Simulation summary

1. Cu3TeS3Cl (space group R3m), +1% biaxial strain in the (11-20) plane, other dimensions held: DFT-PBE (remark: doubtful) average high-frequency dielectric constant 10.29, n$_∞$ (orientational average) 3.208
2. Ag5PS4I2 (space group Amm2): revPBE+D3(BJ) volume 23.0 A^3/atom